Calculated properties

formula	space group	method	calculated bandgap [eV]	experimental value
Ni2B	No. 140	r2SCAN meta-GGA	0.00	band gap = 0 eV (metallic, no gap)
TlAg2GaSe4	No. 82	HSE06+D3	0.75	-
Ti3GaAl2	No. 123	r2SCAN meta-GGA	0.00	-
ordered Mg0.75Hg0.25Te	No. 215	r²SCAN+rVV10	1.56	-
SiI2Br	No. 62	HSE06 hybrid DFT	4.01	-
Zr3In	No. 221	r2SCAN meta-GGA	0.00	-
La2TiN3	No. 71	r2SCAN meta-GGA	0.37	-
Sc4SbTe3	No. 139	r²SCAN+rVV10	0.00	-
CuV2O6	No. 2	HSEsol	3.37	-
GeO	No. 19	r2SCAN meta-GGA	1.20	-
RbPO2F2	Pnma	HSE06 hybrid DFT	7.30	-
Rb2Sb4S7	No. 2	r²SCAN+rVV10	2.22	-
Na2Pb3S4	No. 15	r²SCANh	2.30	-
gudmundite (FeSbS)	-	HSE06 hybrid DFT	1.31	-
PbBi4Te7	P-3m1	HSE06 hybrid DFT	0.87	band gap = 0.2 eV
CsPaO3	No. 221	HSE06 hybrid DFT	4.80	-